## hcp aluminium, (10-10) facet, 12.3-Å-thick slab
PW91 results
remark: doubtful: it includes the strain energy of another functional's geometry
γ_surf: 0.79 J/m²
experiment: Al (phase not stated): mean surface energy 1.08 J/m² (at melting point)

## Ga3Sb2P (Imm2, orthorhombic), (010) facet, 18.7-Å-thick slab
PBE results
remark: doubtful: it includes the strain energy of another functional's geometry
γ_surf: 0.46 J/m²

## Mn3Ge (manganese germanide) (P63/mmc, hexagonal)
PBEsol results
DOS within ~0.4 eV of EF: 1.237 states/eV per atom
near-EF spin polarization: 39.03 %
maximum local spin moment: 1.441 μB
experiment: ordered moment 2 μB (hexagonal, for Mn, neutron diffraction)

## carborundum (SiC) (R3m, rhombohedral), (11-20) facet, 6.2-Å-thick slab
SevenNet-0+D3(BJ) (machine-learned potential) results
γ_surf: 2.25 J/m²
experiment: SiC (hexagonal, P63mc): mean surface energy 3 J/m²

## BiSb3Se2Te4 (Cm, monoclinic), neutral Bi-on-Se antisite (Bi(Se)) (6-fold site), 30-atom host supercell
PBEsol0 results
remark: doubtful
net spin magnetic moment per cell: 0.000 μB
maximum local spin moment: 0.000 μB

## BaSr2Ti3O9 (P-3m1), neutral O vacancy (site 2 of 2), 30-atom cell
r2SCAN results
calculated width of the largest electronic gap close to EF: 2.281 eV
calculated gap between the highest occupied and lowest unoccupied levels: 0.000 eV

## TiS (P63/mmc), (10-10) surface, 5.5 Å film
LDA results
γ_surf: 1.34 J/m²

## GaAl5As6 (gallium aluminum arsenide) (Pmm2, orthorhombic)
r2SCAN results
calculated width of the largest electronic gap close to EF: 1.774 eV
calculated gap between the highest occupied and lowest unoccupied levels: 1.774 eV

## MoRu (P-6m2), (11-20) surface, 8.3 Å film
PBE results
mean nearest-neighbour distance: 2.593 Å
distance between the top and bottom atomic planes of the slab: 6.663 Å
min. internuclear distance: 2.552 Å

## 2H-tungsten disulphide (P63/mmc, hexagonal), neutral S self-interstitial (S(i)), 24-atom host supercell
PBE0 results
calculated width of the largest electronic gap close to EF: 2.179 eV
calculated gap between the highest occupied and lowest unoccupied levels: 2.179 eV
experiment: undoped WS2 (2H, P63/mmc): band gap 1.35 eV (single crystal, 300 K, indirect, optical absorption)

## Pt6GeGa2 (P-6, hexagonal)
LDA results
DOS within ~0.4 eV of EF: 0.439 states/eV per atom

## orthorhombic sodium fluoborate, (001) facet, 10.3-Å-thick slab
PBE results
calculated minimum vertical band gap: 8.200 eV